Computed values

MgCd3Zn2O6 (space group Cm), neutral H interstitial, 24-atom cell, from the pure elements / PBEsol+D3(BJ) (remark: doubtful: it includes the strain energy of another functional's geometry) / formation energy: -0.07 eV